Computed values

antifluorite K2PtCl6; r2SCAN meta-GGA; crystallographic density Dx 3.43 g/cm³; E_hull (compound itself excluded from the hull) -140 meV/atom; cohesive energy (E_coh) 3.15 eV atom⁻¹ [observed: density = 3.499 g/cm³]
PbF4 in I4/mmm; G0W0@r2SCAN (with r2SCAN's spin-orbit coupling added); computed minimum direct band gap (G0W0+SOC) 5.40 eV; computed difference between the direct and fundamental band gaps (G0W0+SOC) 0.42 eV
LuO(OH) in P21/m; r2SCAN+D4; computed direct gap Eg^dir 4.45 eV
Mn2O2F in Imma; r2SCAN meta-GGA; magnetic moment 0.15 μB per atom